Computed values

Calculations on holes in the valence band of triclinic Zn3B2O6 (P-1) with HSE06 + spin-orbit coupling yield a thermopower S with 1e+18 carriers/cm³ at 900 K of 774 uV/K, a thermopower S with 1e+19 carriers/cm³ at 900 K of 576 uV/K, a thermopower S with 1e+20 carriers/cm³ at 900 K of 378 uV/K and a thermopower S with 1e+21 carriers/cm³ at 900 K of 179 uV/K.

Calculations on electron transport in orthorhombic lutetium aluminum oxide (LuAlO3) (Imma) with r2SCAN + spin-orbit coupling yield a thermopower S with 1e+18 carriers/cm³ at 900 K of -598 uV/K, a thermopower S with 1e+19 carriers/cm³ at 900 K of -401 uV/K, a thermopower S with 1e+20 carriers/cm³ at 900 K of -211 uV/K and a thermopower S with 1e+21 carriers/cm³ at 900 K of -71 uV/K.

With HSE06 + spin-orbit coupling, we obtain for holes in the valence band of orthorhombic AlPSe2S2 (P222) a thermopower S with 1e+18 carriers/cm³ at 900 K of 685 uV/K, a thermopower S with 1e+19 carriers/cm³ at 900 K of 486 uV/K, a thermopower S with 1e+20 carriers/cm³ at 900 K of 289 uV/K and a thermopower S with 1e+21 carriers/cm³ at 900 K of 100 uV/K.

With r2SCAN + spin-orbit coupling, we obtain for electron transport in trigonal RbAlS2O8 (P-3m1) a thermopower S with 1e+18 carriers/cm³ at 900 K of -554 uV/K, a thermopower S with 1e+19 carriers/cm³ at 900 K of -356 uV/K and a thermopower S with 1e+20 carriers/cm³ at 900 K of -171 uV/K.

Calculations on electron transport in triclinic indium tin oxide (In4Sn3O12) (P1) with r2SCAN + spin-orbit coupling yield a thermopower S with 1e+18 carriers/cm³ at 900 K of -431 uV/K, a thermopower S with 1e+19 carriers/cm³ at 900 K of -239 uV/K and a thermopower S with 1e+20 carriers/cm³ at 900 K of -87 uV/K.

With r2SCAN + spin-orbit coupling, we obtain for holes in the valence band of orthorhombic ordered HgSe0.25S0.75 (Pmn2_1) (remark: The undoped crystal's own electrons and holes change the coefficient by 10 μV/K or more up to 10¹⁹ per cm³ at 300 K, up to 10²⁰ at 600 K and up to 10²⁰ at 900 K, and the second set's often at heavier doping and lower temperature too. Those values, of which some even have their sign reversed, hang on the overlap, and on giving electrons and holes the same relaxation time. r2SCAN can close a real gap) a thermopower S with 1e+18 carriers/cm³ at 900 K of -56 uV/K, a thermopower S with 1e+19 carriers/cm³ at 900 K of -32 uV/K, a thermopower S with 1e+20 carriers/cm³ at 900 K of 162 uV/K and a thermopower S with 1e+21 carriers/cm³ at 900 K of 126 uV/K.

With r2SCAN + spin-orbit coupling, we obtain for electron transport in rhombohedral TmAl3B4O12 (R32) a thermopower S with 1e+18 carriers/cm³ at 900 K of -781 uV/K, a thermopower S with 1e+19 carriers/cm³ at 900 K of -583 uV/K, a thermopower S with 1e+20 carriers/cm³ at 900 K of -384 uV/K and a thermopower S with 1e+21 carriers/cm³ at 900 K of -182 uV/K.

With HSE06 + spin-orbit coupling, we obtain for electron transport in monoclinic InSbSe (Pm) a thermopower S with 1e+18 carriers/cm³ at 900 K of -546 uV/K, a thermopower S with 1e+19 carriers/cm³ at 900 K of -352 uV/K, a thermopower S with 1e+20 carriers/cm³ at 900 K of -191 uV/K and a thermopower S with 1e+21 carriers/cm³ at 900 K of -98 uV/K.

With r2SCAN + spin-orbit coupling, we obtain for electron transport in tetragonal thallium tin bromide (TlSn2Br5) (I4/mcm) a thermopower S with 1e+18 carriers/cm³ at 900 K of -627 uV/K, a thermopower S with 1e+19 carriers/cm³ at 900 K of -429 uV/K, a thermopower S with 1e+20 carriers/cm³ at 900 K of -238 uV/K and a thermopower S with 1e+21 carriers/cm³ at 900 K of -98 uV/K.

With HSE06 + spin-orbit coupling, we obtain for electron transport in orthorhombic strontium zinc sulfide (Sr2ZnS3) (Pnma) a thermopower S with 1e+18 carriers/cm³ at 900 K of -559 uV/K, a thermopower S with 1e+19 carriers/cm³ at 900 K of -362 uV/K and a thermopower S with 1e+20 carriers/cm³ at 900 K of -180 uV/K.

With r2SCAN + spin-orbit coupling, we obtain for electron transport in tetragonal hafnium platinum gallium antimonide (Hf2Pt2GaSb) (I-42d) (remark: The undoped crystal's own electrons and holes change the coefficient by 10 μV/K or more up to 10¹⁸ per cm³ at 900 K, and the second set's often at heavier doping and lower temperature too. Those values hang on the gap, and on giving electrons and holes the same relaxation time. HSE06 gives these bands a gap of 1.20 eV) a thermopower S with 1e+18 carriers/cm³ at 900 K of -510 uV/K, a thermopower S with 1e+19 carriers/cm³ at 900 K of -518 uV/K, a thermopower S with 1e+20 carriers/cm³ at 900 K of -326 uV/K and a thermopower S with 1e+21 carriers/cm³ at 900 K of -148 uV/K.

With HSE06 + spin-orbit coupling, we obtain for holes in the valence band of tetragonal tantalum rhodium gallium antimonide (Ta2Rh2GaSb) (I-42d) a thermopower S with 1e+18 carriers/cm³ at 900 K of 748 uV/K, a thermopower S with 1e+19 carriers/cm³ at 900 K of 579 uV/K, a thermopower S with 1e+20 carriers/cm³ at 900 K of 385 uV/K and a thermopower S with 1e+21 carriers/cm³ at 900 K of 215 uV/K.

With r2SCAN + spin-orbit coupling, we obtain for electron transport in triclinic bismuth indium tantalum oxide (BiInTa2O8) (P-1) a thermopower S with 1e+18 carriers/cm³ at 900 K of -776 uV/K, a thermopower S with 1e+19 carriers/cm³ at 900 K of -578 uV/K, a thermopower S with 1e+20 carriers/cm³ at 900 K of -379 uV/K and a thermopower S with 1e+21 carriers/cm³ at 900 K of -180 uV/K.

Calculations on holes in the valence band of monoclinic ZrPN3 (C2/c) with r2SCAN + spin-orbit coupling yield a thermopower S with 1e+18 carriers/cm³ at 900 K of 729 uV/K, a thermopower S with 1e+19 carriers/cm³ at 900 K of 531 uV/K, a thermopower S with 1e+20 carriers/cm³ at 900 K of 335 uV/K and a thermopower S with 1e+21 carriers/cm³ at 900 K of 161 uV/K.

With hybrid DFT (HSE06), we obtain for electron transport in tetragonal Bi2DyO4Cl (P4/mmm) a thermopower S with 1e+18 carriers/cm³ at 900 K of -480 uV/K, a thermopower S with 1e+19 carriers/cm³ at 900 K of -286 uV/K and a thermopower S with 1e+20 carriers/cm³ at 900 K of -117 uV/K.

Calculations on electron transport in monoclinic SnHgAg2Se3S (Cm) with HSE06 + spin-orbit coupling yield a thermopower S with 1e+18 carriers/cm³ at 900 K of -280 uV/K, a thermopower S with 1e+19 carriers/cm³ at 900 K of -172 uV/K and a thermopower S with 1e+20 carriers/cm³ at 900 K of -68 uV/K.